thiophene adsorbed on amorphous SiO2 with 2.1 OSiMe3 and 2.1 OH per nm², coverage 0.69 per nm², intact by rev-vdW-DF2//r2SCAN+rVV10 (remark: not checked against measurements; one small patch, and a learned potential made the glass; the surface is metastable, as it has a lower form) => binding energy to the surface (negative if bound) -0.44 eV
SiH3(NEt2) adsorbed on bare monoclinic HfO2(-111), 0.76 intact molecules per nm² by RPBE-D3//r2SCAN+rVV10 (remark: not checked against measurements) => binding energy to the surface (negative if bound) -1.36 eV
BH₂F adsorbed on the Mo (110) facet by optB88-vdW//rev-vdW-DF2 (remark: the same calculation in rev-vdW-DF2 missed its lab check) => ΔE_ads (negative for stable adsorption) -1.94 eV, formation energy w.r.t. BH₃(g) + HF(g) + H₂(g) -3.39 eV
Al-terminated RuAl(100) with an adsorbed F atom by RPBE//rev-vdW-DF2 (remark: the same calculation in rev-vdW-DF2 missed its lab check) => ΔE_ads (negative for stable adsorption) -5.56 eV, formation energy (reference species: HF(g), H₂(g)) -1.88 eV